Calculated properties

r²SCAN molecular dynamics gives the recoil ejection of Cl from the surface of Cl-terminated Si0.5Ge0.5(100)-(2×1) (one Cl per dimer atom) (kick along the outward normal to the Cl atom, which has 1 Cl-Si bond to the surface and lies 0.11 Å below the highest atom, 1.22 nm² cell at 0 K, one trajectory after a recoil of 5.278 eV) a maximum restoring force on the Cl atom of 2.86 eV/Å, an upward displacement of the Cl atom at maximum force of 0.52 angstrom, a θ_exit (from the surface normal, as the Cl comes clear) of 22 degrees, an in-plane kinetic energy of Cl on leaving the surface of 0.07 eV, a total kinetic energy of the slab atoms at the moment the Cl comes clear of 0.45 eV and a greatest atomic displacement in the substrate at the instant the recoiling Cl escapes of 0.53 angstrom. r²SCAN molecular dynamics gives the recoil ejection of Cl from the surface of OH/H-terminated Si(100)-(2×1) (one of each per dimer, all OH on the same side of the row) after replacement of 0.8 OH per nm² by Cl (kick along the outward normal to the Cl atom, which has 1 Cl-Si bond to the surface and lies 0.14 Å below the highest atom, 1.18 nm² cell at 0 K, one trajectory after a recoil of 4.953 eV) a maximum restoring force on the Cl atom of 2.43 eV/Å, an upward displacement of the Cl atom at maximum force of 0.59 angstrom, a θ_exit (from the surface normal, as the Cl comes clear) of 15 degrees, an in-plane kinetic energy of Cl on leaving the surface of 0.05 eV, a total kinetic energy of the slab atoms at the moment the Cl comes clear of 0.26 eV and a greatest atomic displacement in the substrate at the instant the recoiling Cl escapes of 0.37 angstrom. r²SCAN molecular dynamics gives the recoil ejection of Cl from the surface of TiN (100) (bare starting surface, added chlorine coverage 8.4 nm⁻²) (kick along the outward normal to the Cl atom, which has 1 Cl-Ti bond to the surface and is outermost, 0.71 nm² cell at 0 K, one trajectory after a recoil of 3.678 eV) a maximum restoring force on the Cl atom of 2.31 eV/Å, an upward displacement of the Cl atom at maximum force of 0.49 angstrom, a θ_exit (from the surface normal, as the Cl comes clear) of 0 degrees, an in-plane kinetic energy of Cl on leaving the surface of 0.00 eV, a total kinetic energy of the slab atoms at the moment the Cl comes clear of 0.58 eV and a greatest atomic displacement in the substrate at the instant the recoiling Cl escapes of 0.26 angstrom. r²SCAN molecular dynamics predicts that the recoil ejection of Cl from the surface of pristine Cu(111) after an uptake of 6.1 Cl atoms nm⁻² (kick along the outward normal to the Cl atom, which has 3 Cl-Cu bonds to the surface and is outermost, 0.66 nm² cell at 0 K, one trajectory after a recoil of 3.812 eV) has a maximum restoring force on the Cl atom of 1.90 eV/Å, an upward displacement of the Cl atom at maximum force of 0.76 angstrom, a θ_exit (from the surface normal, as the Cl comes clear) of 1 degrees, an in-plane kinetic energy of Cl on leaving the surface of 0.00 eV, a total kinetic energy of the slab atoms at the moment the Cl comes clear of 0.08 eV and a greatest atomic displacement in the substrate at the instant the recoiling Cl escapes of 0.15 angstrom. r²SCAN molecular dynamics predicts that the recoil ejection of Cl from the surface of chlorinated monoclinic HfO2(-111), with 2.3 terminal Cl and 6.9 bridging Cl per nm² (kick along the outward normal to the Cl atom, which has 1 Cl-Hf bond to the surface and is outermost, 1.31 nm² cell at 0 K, one trajectory after a recoil of 5.187 eV) (remark: the fragment may still share charge with the slab where its flight was stopped) has a maximum restoring force on the Cl atom of 2.16 eV/Å, an upward displacement of the Cl atom at maximum force of 0.60 angstrom, a θ_exit (from the surface normal, as the Cl comes clear) of 8 degrees, an in-plane kinetic energy of Cl on leaving the surface of 0.03 eV, a total kinetic energy of the slab atoms at the moment the Cl comes clear of 0.28 eV and a greatest atomic displacement in the substrate at the instant the recoiling Cl escapes of 0.38 angstrom.